DFT results

NH₂/H-terminated Si(100)-(2×1) (one of each per dimer, all NH₂ on the same side of the dimer row), band of the wag of NH2 bonded to Si (mixed with the Si-N stretch of NH2 bonded to Si; the lower in wavenumber of 2 such; one mode per cell) at the reacting site after the step N-H* + MoO2Cl2 → N-MoO2Cl* + HCl, 1.2 nm² cell / DFT-PBEsol (remark: not checked against measurements; the product may have lower forms; rough, from few k-points) / per-cell infrared absorption intensity summed over x and y in the surface plane: 66 km/mol
amorphous SiO2 with 4.1 OH per nm², band of the Si-O stretch of OH bonded to Si (mixed with the motion of the slab's own bonds; the lower in wavenumber of 2 such; one mode per cell) at the reacting site before the step O-H* + O-SiH3* → (O)2SiH2* + H2 (earlier: SiH3(NiPr2) binds at O-H and loses NiPr2 as HNiPr2), 1.5 nm² cell / DFT-PBEsol (remark: not checked against measurements; one small patch, and a learned potential made the glass; rough, from few k-points) / per-cell infrared absorption intensity summed over x and y in the surface plane: 600 km/mol
β-Si3N4(0001) with 6.0 NH2 and 6.0 NH per nm², band of the symmetric N-H stretch of hydrogen-bonded NH2 bonded to Si (one mode per cell) at the reacting site after the step N-H* + HfCp(NMe2)3 → N-Hf(C5H5)(NMe2)2* + HNMe2, 1.5 nm² cell / r²SCAN+rVV10 (remark: not checked against measurements; the product may have lower forms) / integrated IR absorption intensity per cell, polarised along the surface normal: 32 km/mol
AlN(0001) with 0.75 ML NH₂ and 0.25 ML NH₃ on the top-layer Al atoms, band of the Al-N stretch of NH2 bonded to Al (mixed with the motion of the slab's own bonds; wag of NH2 bonded to Al; the lower in wavenumber of 2 such; 11 modes per cell), 1.0 nm² cell / rev-vdW-DF2 (remark: not checked against measurements; the slab has an unscreened polarization field) / integrated IR absorption intensity per cell, polarised along the surface normal: 32 km/mol
HfO₂(1̄11) (monoclinic, hydroxylated, terminal OH 2.3/nm², bridging OH 2.3/nm²), band of the bend of OH bonded to two Hf (the higher in wavenumber of 2 such; one mode per cell) at the reacting site after the step O-H* + O-HfCl3* → (O)2HfCl2* + HCl (earlier: HfCl4 binds at O-H and loses Cl as HCl), 1.3 nm² cell / r²SCAN+rVV10 (remark: not checked against measurements; the product may have lower forms) / integrated IR absorption intensity per cell, polarised along the surface normal: 1.2 km/mol
hydroxylated α-Al2O3(0001), with 15.3 bridging OH per nm², band of the bend of OH bonded to two Al and Hf (the lower in wavenumber of 2 such; one mode per cell) at the reacting site after the step O-H* + HfI4 → O-HfI3* + HI, 1.4 nm² cell / r²SCAN+rVV10 (remark: not checked against measurements; the product may have lower forms) / integrated IR absorption intensity per cell, polarised along the surface normal: 71 km/mol
Ge(100)-(2×1):H with one H bonded to each Ge of every dimer, band of the rock of CH3 bonded to Si (mixed with the antisymmetric Si-C stretch of CH3 bonded to Si; the 3rd highest in wavenumber of 3 such; 3 modes per cell) at the reacting site after the step Ge-H* + SiMe3(NMe2) → Ge-SiMe3* + HNMe2, 1.3 nm² cell / rev-vdW-DF2 (remark: not checked against measurements; the product may have lower forms) / integrated IR absorption intensity per cell, polarised along the surface normal: 0.8 km/mol